Compound & Symmetry & Method & Result \\
\hline
orthorhombic SrCd$_3$O$_4$ & Cmmm, No. 65 & r2SCAN & net spin moment 0.00 Bohr magnetons per atom \\
tetragonal Ag$_2$ZnSiSe$_4$ & I$\bar{4}$, No. 82 & G₀W₀@r²SCAN, with spin-orbit coupling where it matters, averaged at 300 K, over all directions & average electron effective mass m$_e$* from G0W0 0.149 m_0 \\
rhombohedral PbNi$_2$InO$_6$ & R3, No. 146 & r2SCAN & formation energy -1.23 eV per atom \\
tetragonal Ga$_2$GeTe(001) slab & P$\bar{4}$m2, No. 115 & r²SCAN+rVV10 & E$_{surf}$ 0.87 J/m^2 \\